Computed values

niobium(III) nitride (Fm3̄m, #225), under uniaxial tension along [211], all other stress components relaxed by r²SCAN (remark: in r2SCAN the structure is unstable, or nearly so, even before it's strained) -> lateral strain ε_lat parallel to [011̄] at 15% axial extension -3.2 %, lateral strain ε_lat parallel to [011̄] at 17.5% axial extension -3.4 %, lateral strain ε_lat parallel to [011̄] at 20% axial extension -3.6 %, lateral strain ε_lat parallel to [011̄] at 22.5% axial extension -3.8 %, lateral strain ε_lat parallel to [011̄] at 25% axial extension -4.2 %, lateral strain ε_lat parallel to [011̄] at 26.2% axial extension -4.3 %